ScInN2 [R-3m, No. 166], +3.6% biaxial strain in the (0001) plane, other dimensions held by DFT-PBEsol => elastic strain energy 43.03 meV atom⁻¹, mean in-plane normal stress in the tension-positive convention 15.12 GPa
Li2TaNbO6 [P4/mmm, No. 123] by DFT (LDA) => volume per atom 11.9 Å^3/atom
Na2CoAlO4 [C2/m, No. 12], -1.6% uniaxial strain along [001] by DFT-PBEsol => volume per atom 9.3 Å^3/atom
cuprous oxide [Pn-3m, No. 224] by DFT (LDA) (remark: doubtful) => isotropic aggregate VP 4.920 km/s, shear sound speed (polycrystalline) 0.653 km/s, elastic Debye temperature θD 97.01 K; vs experimental value: longitudinal speed of sound 4.5 km/s (single crystal), Debye temperature 188 K